DFT results

Within DFT (r2SCAN), ordered In3P0.5Sb1.5Bi [Cm, No. 8] is found to have a minimum first-shell distance around Sb of 2.811 Å and a longest Sb–X distance (X = first-shell neighbor) of 2.912 Å.
Ni3Sb4 [C2/m] was studied in DFT (r2SCAN), where its minimum first-shell distance around Sb equals 2.551 Å and its longest Sb–X distance (X = first-shell neighbor) equals 2.961 Å.